Simulation summary

Calculations on FrRuCl6 (space group No. 166) with r²SCAN+rVV10 shifted to the HSE06 gap yield a refractive index at 589 nm (across c) of 3.44 and a refractive index at 589 nm (along c) of 2.93.

Calculations on Sc6Ru7Ga16 (space group Fm-3m) with r2SCAN yield a mean Bader charge (Sc) of 1.51 e, a mean Bader charge (Ru) of -1.17 e and a mean Bader charge (Ga) of -0.05 e.

Calculations on LaAl3 (space group No. 63) with r2SCAN yield a mean Bader basin volume (La) of 24.4 Å³ and a mean Bader basin volume (Al) of 21.1 Å³.

With r2SCAN, we obtain for MnCu2Zn (space group Fm-3m) a colour CIELAB (L*) of 83, a colour CIELAB (a*) of 6, a colour CIELAB (b*) of 30 and a colour CIELAB (C*) of 30.

With r²SCAN+rVV10 shifted to the HSE06 gap, we obtain for NaIrH2Cl8 (space group No. 12) a refractive index at long wavelengths of 2.24, an electronic permittivity of 5.02, a refractive index at 589 nm of 2.05, a birefringence at long wavelengths of 0.362, a birefringence at 589 nm of 0.682 and an onset of direct absorption at 1 per μm of 1.36 eV.

Calculations on Ba3Pd2Sb3 (space group No. 63) with r²SCAN+rVV10 yield a volume of 31.5 Å³/atom.

With r2SCAN, we obtain for Zr4VSe8 (space group C2/m) a states at the Fermi level per eV per atom of its element (Zr 4d) of 0.86, a states at the Fermi level per eV per atom of its element (V 3d) of 0.45 and a states at the Fermi level per eV per atom of its element (Se 4p) of 0.093.

With r²SCAN with spin–orbit coupling, we obtain for MnRhTiS4 (space group Cm) a magnetic anisotropy constant of 0.079 MJ/m³, a magnetic anisotropy energy of 0.060 meV per magnetic atom, a magnetic anisotropy field of 0.51 T, a magnetic hardness parameter of 0.81, a bound on the energy product of 30 kJ/m³ and a spin magnetisation of 0.39 T.

With r2SCAN, we obtain for Ba3LaIrO6 (space group No. 167) an energy of formation of -2.63 eV/atom.

With r2SCAN, we obtain for Y2Pt6Si (space group No. 12) an elastic constant (C11) of 297 GPa, an elastic constant (C12) of 125 GPa, an elastic constant (C13) of 124 GPa, an elastic constant (C22) of 306 GPa, an elastic constant (C23) of 129 GPa and an elastic constant (C33) of 250 GPa.

Calculations on CaY2Cu4Ga2 (space group C2/m) with r2SCAN yield a field gradient Vzz (Ca) of -2.38 ×10²¹ V/m², a field gradient's asymmetry (Ca) of 0.09, a quadrupole coupling size (Ca) of 2.34 MHz, a highest NQR line (Ca) of 0.502 MHz, a field gradient Vzz (Y) of 4.31 ×10²¹ V/m² and a field gradient's asymmetry (Y) of 0.65.

With r2SCAN, we obtain for YHfCu6 (space group Pmm2) an interband ε2 (0.5 eV) of 91, an interband ε2 (0.75 eV) of 49, an interband ε2 (1 eV) of 33, an interband ε2 (1.25 eV) of 24, an interband ε2 (1.5 eV) of 16 and an interband ε2 (2 eV) of 14.